DFT results

crystal; symmetry; system; method; result
trigonal La2Y3LuO9; P3m1; under biaxial strain of +0.8% in the (10-10) plane; PBEsol; theoretical lowest direct bandgap 3.862 eV
Magnéli phase W18O49; -; -; MS-PBEl; theoretical energy band gap 0.00 eV